First-principles data

underdense amorphous InGaZnO4 of density 5.53 g/cm³, O atom (bonded to 2 Ga and 1 Zn; 3.34 Å from the defect) at an O vacancy (charge 0; the missing O was bonded to 1 Ga and 3 Zn; nearest metals Zn at 1.7 Å, Ga at 1.8 Å, Zn at 2.2 Å, Zn at 3.3 Å and Zn at 3.5 Å) by LAK on r2SCAN geometries (remark: such values missed their lab check; a learned potential made the glass) -> ¹⁷O QCC (C_Q) 5.17 MHz